{"compound": "Pt3Pd2Ga", "space_group": "#12", "method": "DFT-PBEsol", "Debye temperature (elastic) [K]": 261.9}
{"compound": "Hf3Si", "system": "film, in (100) orientation,, thickness ≈ 11 Å, Mn substituted for the outermost Hf", "method": "DFT-HSE06", "vacuum work function [eV]": 3.94}
{"compound": "LaCoSi3", "space_group": "#107", "method": "PET-OMat-S (machine-learned potential)", "E_form [eV atom⁻¹]": -0.68}
{"compound": "La2S3(010) slab", "space_group": "#12", "system": "18.9 Å slab", "method": "DFT-HSE06", "calculated energy band gap [eV]": 3.04, "observed": "bulk La2S3 (phase not stated): band gap 2.8 eV"}
{"compound": "TiAl2", "space_group": "#65", "system": "Sb substituting for Ti (SbTi), substitution level 1/12", "method": "DFT-r2SCAN", "near-Fermi-level density of states (DOS, window half-width ≈ 0.4 eV) [states/eV per atom]": 0.465}
{"compound": "NbZn2Ga", "space_group": "P4/mmm", "system": "neutral Zn-on-Nb antisite, 32-atom cell, from the pure elements", "method": "PET-MAD-S 1.6 (machine-learned potential)", "energy of formation [eV]": 2.04}
{"compound": "Cs2TlMnCl6(110) slab", "space_group": "#225", "system": "7.5 Å slab", "method": "r2SCAN+SOC", "largest local magnetic moment (spin contribution) [μB]": 3.815, "maximum absolute site-resolved orbital moment m_orb [μB]": 0.005}
{"compound": "La2Pt3NiGa4", "space_group": "#115", "system": "neutral Ga interstitial (Ga_{i}), vs. pure elements, 30 atoms/cell", "method": "DFT-PBEsol", "energy of formation [eV]": 0.65}